Calculated properties

Within DD-PBE0, the interstitial O2 molecule in InGaZnO4 (amorphous, 3 K/ps cooling) (remark: a learned potential made the glass; not checked against measurements; it may sooner change its charge at most sites; a lower hop is often missed; one hop doesn't show how mobile it is; the sites that gave a value needn't be typical) is found to have a standard deviation over sites beside voids of the lowest single-hop barrier (charge 0, O2 moves to another place) of 0.80 eV.